Simulation summary

Compound & Symmetry & System & Theory & Remark & Result & measured \\
\hline
β-hafnium nitride iodide & - & calculated at 300 K & r2SCAN+rVV10 & - & lattice thermal conductivity (a) 20 W/(m K); lattice thermal conductivity (b) 20 W/(m K); lattice thermal conductivity (c) 1.3 W/(m K) & - \\
gamma-MoC & P-6m2 & at 600 K & DFT (r2SCAN) & metallic, and in good metals electrons carry most of the heat; by r2SCAN, their part is 87 W/(m K) at 300 K; the lattice part leaves out scattering by electrons, so may be too high & lattice thermal conductivity (a) 99 W/(m K); lattice thermal conductivity (b) 99 W/(m K); lattice thermal conductivity (c) 110 W/(m K) & - \\
zinc tin phosphide & P-4m2 & calculated at 600 K & DFT (r2SCAN) & - & lattice thermal conductivity 21 W/(m K); isotopically pure lattice thermal conductivity 22 W/(m K); lattice thermal conductivity in 100 nm grains 8.8 W/(m K); lattice thermal diffusivity 12 mm²/s; isochoric heat capacity 1.78 MJ/(m³ K); heat capacity weighted anharmonic linewidth percent of frequency 1.0 & - \\
cesium lutetium tungsten oxide (CsLuW2O8) & P2/c & calculated at 300 K & DFT (r2SCAN) & - & lattice thermal conductivity 1.9 W/(m K); isotopically pure lattice thermal conductivity 1.9 W/(m K); lattice thermal conductivity in 100 nm grains 1.7 W/(m K); lattice thermal diffusivity 0.91 mm²/s; isochoric heat capacity 2.11 MJ/(m³ K); heat capacity weighted anharmonic linewidth percent of frequency 2.6 & - \\
RbFe2Se3 & Cmcm & at 600 K & r2SCAN+rVV10 & - & lattice thermal conductivity (a) 0.33 W/(m K); lattice thermal conductivity (b) 0.24 W/(m K); lattice thermal conductivity (c) 1.1 W/(m K) & - \\
boron trioxide-I & - & calculated at 300 K & DFT (r2SCAN) & - & lattice thermal conductivity (a) 11 W/(m K); lattice thermal conductivity (b) 11 W/(m K); lattice thermal conductivity (c) 4.9 W/(m K) & B2O3 (amorphous): thermal conductivity 0.58 W/(m K) (300 K), thermal conductivity 0.52 W/(m K) (298 K, hot-wire) \\
strontium bismuth nickel oxide (Sr2BiNiO6) & I4/m & calculated at 300 K & r2SCAN+U & - & lattice thermal conductivity 2.2 W/(m K); isotopically pure lattice thermal conductivity 2.2 W/(m K); lattice thermal conductivity in 100 nm grains 1.9 W/(m K); lattice thermal diffusivity 0.83 mm²/s; isochoric heat capacity 2.69 MJ/(m³ K); heat capacity weighted anharmonic linewidth percent of frequency 5.3 & - \\
hexagonal Gd2O3 & P-3m1 & at 600 K & DFT (r2SCAN) & - & lattice thermal conductivity (a) 2.6 W/(m K); lattice thermal conductivity (b) 2.6 W/(m K); lattice thermal conductivity (c) 2.5 W/(m K) & - \\